Calculated properties

1. CaPS$_{3}$, sheet: HSE06 EA 3.63 eV
2. In$_{2}$S$_{2}$Se (001) surface (space group C2/c), 6.0 Å film: TM EA 4.50 eV
3. Cs2Ga2As2O, (110) film, about 8 Å thick (on the ordered crystal's own axes), with K for the outermost Cs: HISS EA 1.86 eV
4. ordered Cd$_{0.75}$Hg$_{0.25}$Se$_{0.25}$Te$_{0.75}$ (010) surface (space group Cm), 4.5 Å film: HISS EA 3.36 eV